* anatase TiO2 (I4_1/amd), Mg interstitial defect: DD-RSH-CAM (remark: a lower state may be missing; this method missed its lab check on levels) photoluminescence linewidth at 300 K for recombination of a valence-band hole with the defect in charge state +1 0.71 eV
* bare monoclinic WO3(001), ordered monolayer of the thiol C11H22S (R-SH → RS* + H*, R = undec-10-enyl, H* on a surface anion), 1.84 molecules per nm², 1 per cell: optB88-vdW on rev-vdW-DF2 geometries (remark: not checked against measurements; protons moved, so the layer isn't quite the equation's product) average reaction energy per adsorbate (uncoated surface and gas as reference, negative = favourable) -2.09 eV
* amorphous HfF4, reaction Hf(HCOO)4* → Hf vacancy + Hf(HCOO)4(g) at a top Hf atom (originally bonded to 6 F), 1.39 nm² cell: RPBE//r2SCAN+rVV10 (remark: not checked against measurements; one site of one small amorphous model) E_des of the etch product 0.68 eV
* gaseous GeH2MeCl⁺, doublet, cation of: chloro(methyl)germane: ωB97X-D3(BJ) Hirshfeld partial charge on germanium 0.56 e, Hirshfeld charge per terminal H on the central Ge atom 0.03 e, net Hirshfeld charge on the Me ligand 0.34 e, Hirshfeld partial charge on chlorine 0.03 e, Hirshfeld spin on Ge 0.20, Hirshfeld spin population per terminal H on the central Ge 0.03
* hydrogenated amorphous silicon, with 10% H (modelled as H12Si108), reaction Si-Si + NH3 → Si-NH2 + H-Si of one molecule with one Si-Si bond, at one 2.45 Å bond picked for a low product, with the attacked Si bonded to 1 H and 3 Si, and the leaving Si to 4 Si at angles of 109°, 119° and 122° to the bond: r2SCAN on r2SCAN+rVV10 geometries (remark: barely checked against measurements; a learned potential made the glass; some cells of the glass have a lower form; probably about 0.2 eV too low, to judge by coupled cluster on molecules; the highest of 2 saddles; the energy may include a settling of the glass) transition state energy ETS (referenced to the free gas and pristine glass) 0.48 eV
* AlRu (Pm-3m), vacancy-mediated migration of Si, substituting for Al, as a complex with a vacant Al site: RPBE on r2SCAN geometries (remark: not checked against measurements; a structure wasn't relaxed in its final electronic state; the vacancy wasn't relaxed in its final electronic state) vacancy–solute binding energy, positive for attraction 0.02 eV
* non-crystalline In–Ga–Zn oxide with [In]:[Ga]:[Zn] = 1:3:6, O atom (neighbours Zn at 2.01 Å (which has 4 O), Ga at 2.06 Å (5 O), Zn at 2.16 Å (5 O), In at 2.21 Å (6 O)), defect-free quenched configuration #4, spectral broadening 1 eV, measured ZnO peak used as the energy calibration standard: r2SCAN with half a core hole (remark: not checked against measurements; a learned potential made the glass) O K-edge XAS peak cross-section (1st of 3 peaks) 1.28 Mb, oxygen K-edge photoabsorption cross section at peak 2 of 3 1.06 Mb, O K-edge NEXAFS cross section at the 3rd of 3 maxima 0.77 Mb
* initially clean Si(100)-p(2×2) with buckled dimers after adsorption of 5.1 F atoms per nm², removal of one surface atom as SiF2(g), in-plane supercell area: 1.18 nm2: HSE06//r2SCAN+rVV10 (remark: not checked against measurements; an upper bound) removal energy at the easiest site found, with any ligands taken from the surface 4.60 eV
* InGaZnO4 (P2/m), Pt on Ga's site, with its cations ordered, net spin 1 μB at charge +2 and 0 μB at charge +1: r2SCAN + one-dimensional multiphonon theory with HSE06 coupling (remark: one charge would lose its carrier to a band; such values missed their lab check badly, and real capture can be far faster) direct non-radiative multiphonon capture cross-section for holes at 300 K, defect initially in charge state +1 8.8e-24 cm²
* wurtzite ZnO (P63mc), Fe on Zn's site, charge +1, spin 5/2, about C3v symmetry, nucleus: Zn with 4 O at 1.95 to 2.04 Å, 3.24 Å from the atom with the most spin, mean of 3 alike: DD-PBE0 on HSE06 geometries (remark: the isotropic part lacks core polarization) isotropic hyperfine coupling constant of ⁶⁷Zn 0.34 MHz, ⁶⁷Zn anisotropic hyperfine constant b (A∥ = a + 2b) 0.19 MHz
* hybrid organosilica glass (SiCOH) with CH2 substituted for one in four bridging oxygens (simulation cell Si32C16O48H32), reaction Si-O + HBr → Si-Br + H-O of one molecule with one Si-O bond, attack on Si bonded to 4 O, cleaving one 1.62 Å bond to O that bridges 2 Si at 131°, site chosen for low product energy: PBE0-D3(BJ) on r2SCAN+rVV10 geometries (remark: barely checked against measurements; the glass is a bond-switching model; probably about 0.2 eV too low, to judge by coupled cluster on molecules; the highest of 2 saddles) transition state energy ETS (referenced to the free gas and pristine glass) 1.43 eV, barrier height from the molecule's lowest-energy configuration adjacent to the bond 1.93 eV
* amorphous Ga-Zn-O with Ga:Zn = 5:1, O atom (bonded to 3 Ga; 3.02 Å from the defect) at interstitial H (charge -1; as H on metal; nearest metals Zn at 1.7 Å, Ga at 1.7 Å, Zn at 3.1 Å, Ga at 3.2 Å and Zn at 3.2 Å): LAK on r2SCAN geometries (remark: such values missed their lab check; a learned potential made the glass; usually not the lowest form at this charge; includes a lasting rearrangement of the glass) oxygen-17 quadrupolar coupling C_Q 6.01 MHz
* vapor-phase conversion of VCl4 and Al(CH3)3 into V(CH3)Cl3 and Al(CH3)2Cl by exchange of ligands: ωB97X-D3(BJ) transition-state entropy at 298 K and 1 bar (relative to the separated reactants, doublet path) -179.2 J/(mol K), zero-point contribution to the transition-state enthalpy (relative to the separated reactants, doublet path) 5.6 kJ/mol
* free-standing HfO2 slab (parent phase: monoclinic P21/c, orientation: (001), cation layers: 7), clean slab: HSE06 on r2SCAN+rVV10 geometries (remark: not checked against measurements) surface energy per unit area (mean of both faces) 1.62 J/m2, E_rel (reference: bulk monoclinic P21/c) 379.8 meV per cation, magnitude of the vacuum-level step across the film 0.01 eV
* Cu (Fm-3m), Cl interstitial defect, p(HCl) = p(H2) = 1 bar, assuming no compound formation: RPBE on rescaled r2SCAN geometries (remark: not checked against measurements; the small cell strains the interstitial, raising its energy) log₁₀ solubility of Cl (Cl/host atomic ratio) at 100 °C -70.8, log₁₀ solubility of Cl (Cl/host atomic ratio) at 400 °C -41.5, log₁₀ solubility of Cl (Cl/host atomic ratio) at 800 °C -27.8
* gas-phase reaction ZrF(OMe)3 → Zr(OMe)3 + F: a collision-limit estimate on r2SCAN-D4//PBE0-D3(BJ) (remark: not checked against measurements) upper-bound log10 k(p→∞) at 200 °C, with k in s⁻¹ -52.8, upper-bound log10 k(p→∞) at 300 °C, with k in s⁻¹ -40.5, upper-bound log10 k(p→∞) at 400 °C, with k in s⁻¹ -31.8